Ga2B3NAs4 [#160], using the Ga2B3NP4 cell parameters
functional: PBEsol
density of states within about 0.2 eV of the Fermi level: 0.174 states/eV per atom

Hf2CoSi2 [C2/m], +3% biaxial strain in the (001) plane, other dimensions held
functional: PBEsol
density of states within about 0.2 eV of the Fermi level: 0.678 states/eV per atom
energy relative to the unstrained cell: 34.07 meV/atom
mean in-plane stress, positive in tension: 11.24 GPa

Cu2Sb-type AlMnGe [#129]
functional: rev-vdW-DF2+SOC
density of states within about 0.2 eV of the Fermi level: 0.566 states/eV per atom
largest spin moment on one atom: 1.746 μB
largest orbital moment on one atom, in size: 0.021 μB
experimental value: ordered moment 1.7 μB (Cu2Sb type, for Mn, M(I) site)

Pt4ScMgSi2 [#38]
functional: PBEsol
density of states within about 0.2 eV of the Fermi level: 0.299 states/eV per atom

ordered Mg0.25Zn0.75Pt [#139]
functional: LDA
density of states within about 0.2 eV of the Fermi level: 0.221 states/eV per atom

TiO [P-62m], +0.75% biaxial strain in the (0001) plane
functional: r2SCAN+rVV10
density of states within about 0.2 eV of the Fermi level: 0.114 states/eV per atom

VSi4 [Im-3m]
functional: SCAN
density of states within about 0.2 eV of the Fermi level: 0.486 states/eV per atom

AlPtSr2 [#160]
functional: mBEEF
density of states within about 0.2 eV of the Fermi level: 0.786 states/eV per atom
mean Fermi velocity: 4.403 10⁵ m/s

HfVSb [I4/mmm]
functional: rSCAN
density of states within about 0.2 eV of the Fermi level: 0.514 states/eV per atom

B2 GaRu [#221], (001) biaxial strain, ε = +1.5%
functional: GW (G0W0@PBEsol)
density of states within about 0.2 eV of the Fermi level: 0.870 states/eV per atom
mean Fermi velocity: 5.123 10⁵ m/s

Al4Ga3LiCa2 [#115]
functional: rVV10+SOC
density of states within about 0.2 eV of the Fermi level: 0.241 states/eV per atom

AlFe3 [#225], -3.6% axial strain along [111] at fixed cross-section
functional: r²SCAN
density of states within about 0.2 eV of the Fermi level: 0.799 states/eV per atom
mean Fermi velocity: 3.327 10⁵ m/s
spin polarisation near the Fermi level: -56.52 %
largest spin moment on one atom: 2.608 μB
experimental value: unstrained AlFe3 (D03, Fm-3m): ordered moment 1.46 μB (for Fe, Fe1 site)

SnSc2BaO6 [#123]
functional: PBEsol
density of states within about 0.2 eV of the Fermi level: 0.755 states/eV per atom

LaSr3Se4 [#65]
functional: r²SCAN
density of states within about 0.2 eV of the Fermi level: 0.291 states/eV per atom

AlTi2N [#194], +1.5% biaxial (11-20) strain at constant perpendicular cell length
functional: BLYP
density of states within about 0.2 eV of the Fermi level: 0.490 states/eV per atom

Pt3Sc2Mg2 [#166], (0001) biaxial strain, ε = -3%
functional: SCAN+rVV10
density of states within about 0.2 eV of the Fermi level: 0.489 states/eV per atom
energy relative to the unstrained cell: 24.48 meV/atom
mean in-plane stress, positive in tension: -7.090 GPa

Mn4Sc2SiGeC2 [#38]
functional: LDA
density of states within about 0.2 eV of the Fermi level: 0.566 states/eV per atom
spin polarisation near the Fermi level: 0.13 %
largest spin moment on one atom: 1.609 μB

K2NaUF6 [Fm-3m]
functional: PBEsol
remark: doubtful
density of states within about 0.2 eV of the Fermi level: 0.929 states/eV per atom
spin polarisation near the Fermi level: 94.27 %

Mn2VSi [#123], (001) biaxial strain, ε = -1.5%
functional: r²SCAN
remark: doubtful
density of states within about 0.2 eV of the Fermi level: 0.804 states/eV per atom
mean Fermi velocity: 2.860 10⁵ m/s
spin polarisation near the Fermi level: 9.92 %
largest spin moment on one atom: 2.134 μB

In3As2Sb [#71], (001) biaxial strain, ε = +1%
functional: PBEsol
density of states within about 0.2 eV of the Fermi level: 0.554 states/eV per atom
energy relative to the unstrained cell: 1.220 meV/atom
mean in-plane stress, positive in tension: 0.790 GPa

BiSc5Se4 [#71]
functional: optB88-vdW
density of states within about 0.2 eV of the Fermi level: 0.592 states/eV per atom

MoS2 [#166]
functional: r2SCAN+rVV10
density of states within about 0.2 eV of the Fermi level: 0.452 states/eV per atom
mean Fermi velocity: 3.563 10⁵ m/s

Pt3Pd3V2 [#47]
functional: HSE06
density of states within about 0.2 eV of the Fermi level: 0.427 states/eV per atom
spin polarisation near the Fermi level: 29.62 %
largest spin moment on one atom: 1.628 μB

Mn2TiTe6 [#12], [010], [001] shear strain component = +4.5%
functional: rev-vdW-DF2
density of states within about 0.2 eV of the Fermi level: 0.572 states/eV per atom
spin polarisation near the Fermi level: -46.52 %
largest spin moment on one atom: 2.662 μB
energy relative to the unstrained cell: 2.905 meV/atom
shear stress: 0.796 GPa